a V_O–F complex near the HfO$_{2}$/GaN(0001) interface (interface 1 between GaN (Ga face, (0001)) and amorphous HfO$_{2}$, 0.8 Å into the HfO$_{2}$) was studied in DFT (r2SCAN) (remark: one site in one model; shallow levels aren't counted; includes a wider rearrangement of the stack), where its charge state stable throughout the band gap of GaN equals 1 e.